amorphous In-Ga oxide (In:Ga = 1:5), Ga atom (neighbours O at 1.85, 1.89, 1.92, 1.97 and 2.11 Å; nearest metal Ga at 2.91 Å; 4.99 Å from the defect) at an O vacancy (charge +1; the missing O was bonded to 1 In and 3 Ga; nearest metals Ga at 1.9 Å, Ga at 2.2 Å, Ga at 2.3 Å, In at 2.5 Å and Ga at 3.4 Å) by r2SCAN meta-GGA (remark: not checked against measurements; a learned potential made the glass; this method's Ga and In couplings were 30 to 70% too small in two measured radicals; the isotropic part lacks core polarization; this form is never the stable one in HSE06) → isotropic component of the ⁶⁹Ga hyperfine coupling tensor 108 MHz, smallest-magnitude principal value of the ⁶⁹Ga hyperfine tensor 105 MHz, intermediate-magnitude principal value of the ⁶⁹Ga hyperfine tensor 105 MHz, largest-magnitude ⁶⁹Ga A-tensor principal component 115 MHz
Si(111) with a full layer of H, one on each top Si atom, etch step (*Si)SiH2(OH) + HF(g) → *SiH + SiH2F(OH)(g) (HF breaking the last Si-Si back bond), simulation cell with a 1.15 nm² cross-section parallel to the surface by ωB97M-V//r²SCAN+rVV10 with a CCSD(T) cluster correction (remark: r2SCAN+rVV10 missed its lab check on barriers) → activation energy from the adsorbed state 1.82 eV, saddle-point energy relative to the separated reactants 1.43 eV, backward barrier from the adsorbed product state 2.92 eV
gas-phase dissociation Ta(NtBu)Br2⁺ → Ta(NtBu)Br⁺ + Br by ωB97M-V//ωB97X-D3(BJ) (remark: not checked against measurements) → ΔE of dissociation at 0 K 3.85 eV
an isolated pair of neutral N and Sn atoms, lowest electronic state found, relative to the separate atoms by scalar-relativistic Hartree-Fock (remark: not checked against measurements) → interatomic potential at 0.45 Å 995.8 eV, interatomic potential at 0.5 Å 738.5 eV, interatomic potential at 0.6 Å 415.0 eV, interatomic potential at 0.7 Å 244.4 eV, interatomic potential at 0.8 Å 150.4 eV, interatomic potential at 0.9 Å 95.72 eV
pristine NiAl (110) facet, surface Ni atom (bonded to 6 Al and 3 Ni, and to C and Ni of the adsorbate; level with the adsorbate-free surface's top heavy atom; one of 2 alike) beside intact adsorbed Ni(CO)4, adsorbed at a surface density of 1.08 × 10¹⁴ per cm² by r²SCAN+rVV10 (remark: partly dissociated, with a bond stretched by over 18%; at best metastable, as a reacted form is lower) → minimum bond distance r_min(Ni–Al) 2.42 Å, largest bond length d(Ni–Al) 2.67 Å, minimum Ni–Ni bond length 2.66 Å, d_max(Ni–Ni) 2.88 Å, Ni–C(ads) bond length 1.78 Å, length of the Ni–Ni bond to the adsorbate 2.51 Å
3C-carborundum [F-43m], substitutional Se on the C site, defect charge +1, spin magnetic moment 1 μB by HSE06 hybrid DFT → Se–Si distance to the 4 nearest Si neighbors 2.25 Å, Se–Si stretching force constant for the 4 nearest Si neighbors 10.3 eV/Å²
amorphous In-Zn-O with In:Zn = 5:1, In atom (neighbours O at 2.09, 2.10, 2.20 and 2.25 Å; nearest metal In at 3.17 Å; 2.09 Å from the defect) with the most spin in its sphere at an O vacancy (charge +1; the missing O was bonded to 3 In; nearest metals In at 2.1 Å, In at 2.5 Å, In at 2.6 Å, In at 3.1 Å and In at 3.3 Å) by LAK on r²SCAN geometries (remark: not checked against measurements; a learned potential made the glass; it may ionize in a larger cell; the isotropic part lacks core polarization; this form is never the stable one in HSE06) → ¹¹⁵In Fermi contact hyperfine coupling 3705 MHz, smallest-magnitude principal value of the ¹¹⁵In hyperfine tensor 3636 MHz, ¹¹⁵In hyperfine coupling tensor principal component (intermediate in magnitude) 3647 MHz, principal hyperfine parameter Aii of ¹¹⁵In (largest in magnitude) 3830 MHz
SiF* + H* → HF* + Si* on the Ni-terminated δ-Ni2Si(100) surface (b < a < c) by harmonic transition-state theory on rev-vdW-DF2 (remark: this method missed its lab check on barriers; the surface itself rearranges) → log10 of the backward rate constant in site⁻¹ s⁻¹ at 300 °C and unit coverages 8.7
cubic AgTe3 [Im-3m], r2SCAN-optimized geometry by HSE06 + Boltzmann transport with a constant mean free path (remark: not checked against measurements; without dispersion, so weakly bound layers or chains may lie too far apart; the lattice has imaginary phonons at 295 K in one or more functionals) → relative resistivity change in a transverse magnetic field (orbital effect, averaged over three axes, B times mean free path of 100 T nm) 3.5 %, relative resistivity change in a transverse magnetic field (orbital effect, averaged over three axes, B times mean free path of 1000 T nm) 56 %, longitudinal orbital magnetoresistance Δρ/ρ at Bℓ = 100 T nm, averaged over three axes 0.97 %, longitudinal orbital magnetoresistance Δρ/ρ at Bℓ = 1000 T nm, averaged over three axes 11 %
F-substituted PtSi(011) (Si-terminated, one Si → F, site depth 1.9 Å), indices refer to a cell with b < a < c by BEEF-vdW on rescaled rev-vdW-DF2 geometries (remark: the same calculation in rev-vdW-DF2 missed its lab check on pure metals; metastable, as a structure with a displaced host atom lies over 1 eV lower) → substitution energy ΔE_sub (F source: HF gas minus 0.5 H2, Si sink: solid Si) 2.70 eV, solute segregation energy (zero at the corresponding site 5.1 Å deep, negative where this site is more stable) 0.58 eV
gaseous GeH3(OMe)⁺, doublet, cation of: methoxygermane by ωB97X-D3(BJ) → center-to-ligand Ge-H separation 1.518 Å, distance between the germanium and oxygen atoms 1.953 Å, smallest H–Ge–H bond angle 117 deg, maximum bond angle θ(H-Ge-H) 118 deg, smallest H–Ge–O bond angle 98 deg, maximum H–Ge–O valence angle 102 deg
the reaction CoH(PF3)3* → Co(PF3)3* + H* on Si-terminated CoSi2(111) by harmonic transition-state theory on rev-vdW-DF2 (remark: this method missed its lab check on barriers) → decadic logarithm of the forward rate coefficient in s⁻¹ at 200 °C 8.9, decadic logarithm of the forward rate coefficient in s⁻¹ at 300 °C 9.5, decadic logarithm of the forward rate coefficient in s⁻¹ at 400 °C 10.0, log10 of the backward rate constant in site⁻¹ s⁻¹ at 300 °C and unit coverages 7.8